DFT results

Crystal, Case, Method, Remark, Result
"otherwise clean Ge(001)-2×1, strained by −1.5% in its plane", "reaction Cl* + H* → HCl(g) (recombinative desorption) at the two atoms of one dimer (Ge-Cl and Ge-H), 2.48 nm² cell", r2SCAN+rVV10, not checked against measurements, "energy of reaction to the separated products 1.93 eV; reaction energy to the adsorbed products, before desorption 1.61 eV; desorption energy of the gaseous product 0.32 eV"
amorphous HfO2 surface with 6.7 OH nm⁻², "etch step *Hf + *OH + HF(g) → *Hf-F + H2O(g) (HF turning OH into H2O), 1.19 nm² surface cell", RPBE//r2SCAN+rVV10, not checked against measurements; one patch of a glass that a learned potential made; other bonds change too, "ΔE_rxn (separated reactants → separated products) -0.65 eV; reaction energy to the adsorbed products, referenced to the separated reactants, excluding desorption -0.97 eV"
"amorphous Si3N4 with F and NH surface densities of 4.3 and 4.3 nm⁻², respectively", "etch step (*N)3SiF + H2O(g) → (*N)2SiF(OH) + *NH (H2O breaking the Si-N back bond), fourfold-coordinated Si, initially 1.58 Å from F and 1.73/1.77/1.80 Å from its N neighbors, 1.80 Å bond dissociates, 1.16 nm² simulation cell", rev-vdW-DF2//r2SCAN+rVV10, "not checked against measurements; its edge-sharing tetrahedra may be unusually reactive; one patch of a glass that a learned potential made; one site of one small amorphous model; the surface is metastable, as it has a lower form", product energy relative to the separated reactants -1.48 eV
the reaction CH3C(CH2)(CH3)N* → CH3C(CH3)N* + CH2* on Si-terminated TaSi2(10-12), -, r2SCAN+rVV10//rev-vdW-DF2, not checked against measurements; the surface itself rearranges, reaction energy for separately adsorbed reactants and products 0.41 eV
reaction Si2* → 2 Si* on Ni-terminated δ-Ni2Si(100) (axes b < a < c), -, r2SCAN+rVV10//rev-vdW-DF2, not checked against measurements; the surface itself rearranges, reaction energy for separately adsorbed reactants and products 0.41 eV
the reaction SiH3Cl* → SiH3* + Cl* on Si-terminated C54-TiSi2(111) precovered with 10.3 Cl per nm², 1.36 nm² cell, RPBE//rev-vdW-DF2, not checked against measurements; the surface itself rearranges; the layer rearranges into a lower form than its reference; the layer has a lower arrangement that the search missed; may include a further rebuilding of the surface, reaction energy for separately adsorbed reactants and products 1.63 eV
transfer of the trimethylenemethane ligand from adsorbed Ru(tmm)(CO) to the Ru(0001) surface to leave adsorbed Ru(CO), tmm: trimethylenemethane, RPBE//rev-vdW-DF2, this method puts whole depositions too far uphill, reaction energy for separately adsorbed reactants and products -0.07 eV
a-SiO2 with a surface OH coverage of 4.1 per nm², "reaction [C5H13O2Si]* + Ru(chd)(CO)3 → [C5H13O2Si]Ru(chd)(CO)2* + CO (Ru(chd)(CO)3 = tricarbonyl(1,3-cyclohexadiene)ruthenium) at a full inhibitor layer of trimethoxy(propyl)silane (bound by Si(nPr)(OMe)3 + H* → SiC5H13O2* + CH4O; 2.8 per nm²), less one molecule per cell,, 1.45 nm² supercell", rev-vdW-DF2//r2SCAN+rVV10, not checked against measurements; one patch of a glass that a learned potential made; the slab has a lower form, "ΔE, separated reactants → adsorbed products 0.89 eV"
reaction Rh(CH2CHCH2)* + H* → Rh* + CH3CHCH2* on Si-terminated MnP-type RhSi(011) (axes b < a < c), -, r2SCAN+rVV10//rev-vdW-DF2, this method puts whole depositions too far uphill, reaction energy for separately adsorbed reactants and products 0.92 eV
Ti(HI)(NH)I(ads) → Ti(NH)I(ads) + HI(ads) on mixed-terminated (N/Ti) TiN(100), -, r2SCAN+rVV10//rev-vdW-DF2, this method puts whole depositions too far uphill, reaction energy for separately adsorbed reactants and products 0.22 eV
the reaction CH3N(CH)CH2* → CH3N(C)CH2* + H* on Ir(111), -, rev-vdW-DF2, not checked against measurements, reaction energy for separately adsorbed reactants and products 0.06 eV
RhF(ads) → Rh(ads) + F(ads) on mixed Al/Rh-terminated RhAl(110), -, RPBE//rev-vdW-DF2, this method puts whole depositions too far uphill, reaction energy for separately adsorbed reactants and products -0.52 eV
"H-terminated Si(100)-(2×1), one H per dimer atom", "etch step (*Si)SiH3 + H(g) → *Si• + SiH4(g) (H• breaking the last Si-Si back bond; once the site has reacted with 2 H2), 1.18 nm² surface cell", RPBE//r2SCAN+rVV10, not checked against measurements, "ΔE_rxn (separated reactants → separated products) -1.94 eV; reaction energy to the adsorbed products, referenced to the separated reactants, excluding desorption -1.75 eV; product desorption energy -0.20 eV"
ring cleavage of surface-bound cyclo[C(CHC)CHCHCHCH] to give the open-chain species CHCHCHCHCCHC* on Ni(111), -, rev-vdW-DF2, not checked against measurements, reaction energy for separately adsorbed reactants and products 0.61 eV
a-Ta2O5 with a surface OH coverage of 4.7 per nm², "reaction O-H* + Hf(NMe2)4 → O-Hf(NMe2)3* + HNMe2 (Hf(NMe2)4 = tetrakis(dimethylamido)hafnium) at a full inhibitor layer of butanethiol (bound by BuSH + OH* → C4H9S* + H2O; 3.1 per nm²), 1.27 nm² supercell", optB88-vdW//r2SCAN+rVV10, not checked against measurements; one patch of a glass that a learned potential made; the slab has a lower form, "ΔE, separated reactants → adsorbed products -1.98 eV; ΔE_rxn (separated reactants → separated products) -1.54 eV"
SiH2Br(a) → SiH2(a) + Br(a) on the Si-terminated (112) face of the tetragonal polymorph of MoSi2, -, RPBE//rev-vdW-DF2, not checked against measurements, reaction energy for separately adsorbed reactants and products -0.37 eV
hydroxylated hexagonal La2O3(0001) (10.0 OH/nm²), "reaction BuSH → SBu* + H* (by S-H scission; BuSH = butanethiol), 1.20 nm² supercell", ωB97M-V//r2SCAN+rVV10, "not checked against measurements; the slab has a lower form; the surface has many forms, and lower ones may exist", "ΔE, separated reactants → adsorbed products -1.21 eV"
splitting of surface-bound MoN(CO)3 into surface-bound Mo(CO)3 and one nitrogen adatom on the (001) face of beta-Mo2N terminated by molybdenum and nitrogen, -, rev-vdW-DF2, this method puts whole depositions too far uphill, reaction energy for separately adsorbed reactants and products -0.26 eV
decomposition of surface-bound CH3CH2CH2CH to surface-bound CH3CH2CH2C and hydrogen adatom on W(110), -, RPBE//rev-vdW-DF2, not checked against measurements, reaction energy for separately adsorbed reactants and products -0.94 eV
a-InGaZnO4 with a surface OH coverage of 6.9 per nm², "reaction Mo(CO)6 → Mo(CO)5* + CO, 1.16 nm² supercell", ωB97M-V//r2SCAN+rVV10, not checked against measurements; one patch of a glass that a learned potential made; the slab has a lower form, "ΔE, separated reactants → adsorbed products -0.29 eV; ΔE_rxn (separated reactants → separated products) -0.08 eV; desorption energy of the gaseous by-product 0.20 eV"
Si42C10O64 model of amorphous silicon oxycarbide containing 9 at.% carbon and no hydrogen, "reaction Si-O + H2 → Si-H + H-O of one molecule with one Si-O bond, 3-bond average, typical sites", r2SCAN+rVV10, this method missed its lab check on reaction energies; the glass is a bond-switching model; at some sites the attacked bond doesn't fully break, overall reaction energy from the free gas molecule and guest-free glass to the product (negative if downhill) 1.59 eV
"H-covered Si(001) with 2×1 reconstruction, in which the first atom is dimerized with one Sb atom", "reaction H* + H* → H2(g) (recombinative desorption) at neighbouring atoms of two dimers in one row (Si-H and Si-H), no H bonded to Sb, surface unit cell of 2.36 nm²", RPBE//r2SCAN+rVV10, not checked against measurements, "energy of reaction to the separated products 2.10 eV; reaction energy to the adsorbed products, before desorption 2.12 eV; desorption energy of the gaseous product -0.02 eV"
*CH2CN → *CHCN + *H on RuAl(100) (Al-terminated), -, rev-vdW-DF2, not checked against measurements, reaction energy for separately adsorbed reactants and products 0.45 eV
amorphous Si52N56H16 (a model of Si-rich SiN:H at 13 at.% H concentration), "reaction Si-N + H2O → Si-OH + H-N of one molecule with one Si-N bond, at one 1.81 Å bond picked for a low product, with the attacked Si bonded to 1 H, 2 N and 1 Si, and the leaving N to 3 Si at angles of 107° and 133° to the bond", PBE0-D3(BJ) on r2SCAN+rVV10 geometries, the same calculation in r2SCAN+rVV10 missed its lab check on reaction energies; the glass is a bond-switching model; includes a lasting rearrangement of the glass, overall reaction energy from the free gas molecule and guest-free glass to the product (negative if downhill) -1.26 eV